{"formula": "gaseous Ge(NH2)(dmamp)", "case": "name: amido(1-dimethylamino-2-methyl-2-propoxo)germanium", "xc": "binary-encounter-Bethe (BEB) theory on G0W0 levels//ωB97X-D3(BJ)", "remark": "this method missed its lab check", "peak value of the total electron ionisation cross-section Q_ion [Å²]": 28.4}
{"formula": "polar orthorhombic (Pca21) HfO2 with Y on 6.25% of the cation sites and V on 6.25% of the cation sites", "case": "stress-free, one quasi-random Hf28Y2V2O64 cell", "xc": "r2SCAN+rVV10", "remark": "not checked against measurements", "cell parameter a [angstrom]": 5.266, "lattice constant b [angstrom]": 5.018, "unit-cell parameter c [angstrom]": 5.058}
{"formula": "surface reaction Ni(CH2CHCH2)(CH2CHCH)_ads → Ni(CH2CHCH2)_ads + CH2CHCH_ads on Ni2Al3(10-11), Al termination", "xc": "optB88-vdW//rev-vdW-DF2", "remark": "the same calculation in rev-vdW-DF2 missed its lab check; the saddle has no imaginary mode on a rigid slab; the barrier may be far too high, as the path may not begin at the reactant's lowest pose", "activation energy (Ea) relative to the adsorbed reactant state [eV]": 0.38}
{"formula": "diffusion of the interstitial F along the Σ7 (321)[-111] symmetric tilt grain boundary in CsCl-type RuAl", "xc": "RPBE", "remark": "not checked against measurements; some host atoms leave their sites in the lowest form", "defect segregation energy with respect to bulk RuAl (negative = bound) [eV]": -2.08}
{"formula": "individual Sn atom on the (100) surface of Pt", "xc": "transition-state theory on PBEsol with r2SCAN+rVV10's prefactor", "remark": "the same calculation in r2SCAN+rVV10 missed its lab check on barriers", "hopping rate per path in the easiest direction at 25 °C [s⁻¹]": 0.010, "hopping rate per path in the easiest direction at 100 °C [s⁻¹]": 8.1, "hopping rate per path in the easiest direction at 250 °C [s⁻¹]": 16000, "hopping rate per path in the easiest direction at 400 °C [s⁻¹]": 1.1e+06}
{"formula": "nitrogen dangling bond with three Ga neighbours plus an added F atom, near the interface of an Al2SiO5 on GaN(0001) stack", "case": "in the GaN, 1.2 Å away from interface 2 with Al2SiO5, nitrogen face (000-1)", "xc": "HSE", "remark": "one site in one model; a lower structure may be missing; the passivant doesn't stay bonded at the defect; the defect moves or rebonds away from this site; its depth differs with its charge; this method missed its lab check", "E(0/-1) − EV, with EV of GaN [eV]": 0.30, "E(-1/-2) − EV, with EV of GaN [eV]": 1.88}
{"formula": "amorphous oxide with a metal composition of In:Ga:Zn = 1:3:2", "case": "Zn atom (neighbours O at 1.91, 1.93 and 2.02 Å; H at 1.82 Å; nearest metal Zn at 3.00 Å; 1.82 Å from the defect) at interstitial H (charge -1; as H on metal; nearest metals Zn at 1.8 Å, In at 2.0 Å, Zn at 2.0 Å, Ga at 3.1 Å and Zn at 3.6 Å)", "xc": "r²SCAN", "remark": "such values missed their lab check; a learned potential made the glass; usually not the lowest form at this charge; includes a lasting rearrangement of the glass", "QCC C_Q for Zn-67 [MHz]": 21.9, "asymmetry parameter η of the electric field gradient tensor": 0.66}
{"formula": "Ir(111), with a quarter layer of O in fcc hollows (2×2)", "case": "band of the rock of CH2 bonded to two C (mixed with the rock of CH3 bonded to C; the lower in wavenumber of 2 such; one mode per cell) at the reacting site after the step Ru(EtCp)2 → C14H17Ru* + H* (Ru(EtCp)2 dissociates at a C-H bond of an ethyl's CH3), 1.0 nm² cell", "xc": "r2SCAN+rVV10", "remark": "the product may have lower forms", "portion of the band attributable to the stated motion [%]": 51}
{"formula": "F-43m ZnSe host with copper incorporated at 3.12% of the zinc lattice positions (6.9×10²⁰ cm⁻³)", "case": "periodically doped with neutral impurities, r2SCAN cell parameters from before doping, excluding SOC", "xc": "TASK on r2SCAN geometries", "remark": "not checked against measurements; its carriers are neither clearly free nor bound; the valence band edge is ill-defined", "theoretical mean energy of the minority-spin Cu d level in the gap (above the valence band edge) [eV]": 0.120, "theoretical bottom of the minority-spin Cu d level in the gap (above the valence band edge) [eV]": -0.010, "theoretical top of the minority-spin Cu d level in the gap (above the valence band edge) [eV]": 0.270, "filling of the minority-spin Cu d level in the gap [%]": 71, "share on Cu of the minority-spin Cu d level in the gap [%]": 47}
{"formula": "amorphous InGaZnO4 surface model (OH coverage = 6.9 nm⁻²)", "case": "band of the twist of SiH2 bonded to two O (one mode per cell) at the reacting site after the step O-SiH2(NHtBu)* + H2O → O-SiH2(OH)* + tBuNH2 (earlier: SiH2(NHtBu)2 binds at O-H and loses NHtBu as tBuNH2), simulation cell of 1.2 nm²", "xc": "rev-vdW-DF2", "remark": "such values missed their lab check in r2SCAN+rVV10; one small patch, and a learned potential made the glass; the product may have lower forms", "ν̃_harm [cm-1]": 748}
{"formula": "fluorine-passivated Si(100)-2×1 surface with a single F on every dimer atom", "case": "Cl atom (bonded to Ta; Cl-Ta 2.37 Å; one of 4 alike) of intact adsorbed TaCl5, at a coverage of 0.85/nm²", "xc": "r2SCAN+rVV10", "height above the topmost non-hydrogen atom of the adsorbate-free surface [angstrom]": 0.1}
{"formula": "alpha-Al2O3", "sg": "R-3c", "case": "C on O's site next to C on O's site, charge +1, spin 1/2, about C1 symmetry, nucleus: Al with 5 O at 1.83 to 2.06 Å and 1 C at 2.09 Å, 2.09 Å from the atom with the most spin", "xc": "r2SCAN on HSE06 geometries", "quadrupole coupling constant CQ(²⁷Al) [MHz]": -6.67, "net spin within the atom's Voronoi cell [electrons]": 0.061}
{"formula": "amorphous oxide with a metal composition of In:Ga:Zn = 10:1:1", "case": "O atom (bonded to 2 In, 1 Ga and 1 Zn; 3.37 Å from the defect) at an O vacancy (charge 0; the missing O was bonded to 3 In and 1 Ga; nearest metals Ga at 1.5 Å, In at 2.2 Å, In at 2.2 Å, In at 2.8 Å and In at 3.6 Å)", "xc": "HSE06 on r2SCAN geometries", "remark": "such values missed their lab check; a learned potential made the glass; the structure isn't a minimum in HSE06; includes a lasting rearrangement of the glass", "¹⁷O QCC (C_Q) [MHz]": 2.24}
{"formula": "β-Si3N4(0001) with NH2 and NH coverages of 6.0 and 6.0 nm⁻²", "case": "etch step (*N)SiF3 + HCl(g) + NH3(g) → *NH + NH3(g) + SiClF3(g) (HCl breaking the last Si-N back bond, with NH3 as the proton's relay; once the site has reacted with 2 HF), in-plane cell area of 1.50 nm²", "xc": "r2SCAN+rVV10", "remark": "this method missed its lab check on barriers; a higher saddle may lie on the way", "TS energy relative to isolated reactants [eV]": -0.47, "backward barrier from the surface-bound products [eV]": 1.06}
{"formula": "tetragonal-phase (P4mm) PbTiO3(001) with RuO2-terminated SrRuO3(001) top and bottom contacts shorted together", "case": "17 cation planes thick, ending in PbO, cubic perovskite SrRuO3 strained to fit the film, abrupt single-domain model, with Ca in place of all the outermost cations at its top interface, at the top electrode", "xc": "RPBE on r2SCAN+rVV10 geometries", "remark": "the same calculation in r2SCAN+rVV10 missed its lab check; sensitive to spin; a band edge is near the Fermi level in r2SCAN+rVV10, so carriers may spill into the film; includes any change in the interface's bonding", "switching-induced shift of the electron injection barrier (P away from minus toward the electrode) [eV]": 1.35}
{"formula": "H3O⁺-assisted hydrolysis of InCl2(H2O)–AsH2 (a cluster mimicking InAs) at the In–As bond in water", "case": "1 M etchant, +3 explicit H2O, hydrolytic cleavage", "xc": "ωB97M-V/SMD//B3LYP-D4", "remark": "this method missed its lab check; the metal has fewer neighbors than in many solids, so may react far more easily than its film; the metal may hold too few waters; ωB97M-V's barriers on metals are below measured ones", "contribution of the gas-phase electronic energy to Δ‡G at T = 25 °C [kJ/mol]": -4.3, "solvation contribution to the Gibbs free energy of activation (implicit solvent, 25 °C) [kJ/mol]": 18.2, "ZPE part of the Gibbs barrier (25 °C) [kJ/mol]": -1.1, "ΔH_therm contribution to ΔG‡(25 °C) [kJ/mol]": -3.0}